Crystal, Symmetry, Theory, States at the Fermi level per eV per atom of its element (Y 4d), States at the Fermi level per eV per atom of its element (Zr 4d), States at the Fermi level per eV per atom of its element (Rh 4d)
Y-Zr-Rh compound Y4ZrRh3, #140, r2SCAN, 0.93, 1.27, 0.33